DFT results

Crystal & Case & Functional & Remark & Isotropic ³¹P hyperfine coupling constant [MHz] & ³¹P anisotropic hyperfine coupling constant b (A∥ = a + 2b) [MHz] \\
\hline
GaP & Mg_Ga-Mg_Ga complex, charge -1, spin 1/2, about C2v symmetry, nucleus: P with 4 Ga at 2.36 to 2.37 Å, 7.71 Å from the atom with the most spin, mean of 2 alike & DD-PBE0 on HSE06 geometries & probably depends on the cell's size; the isotropic part lacks core polarization & 6.59 & 10.7 \\